* MgZn$_2$S$_2$Se (Imm2), (100) surface, 7.8 Å thick film: HSE06 calculated energy band gap 3.5 eV
* ScAgF$_4$ (P2$_1$/c), (010) surface, 12.9 Å thick film: HSE06 calculated energy band gap 4.4 eV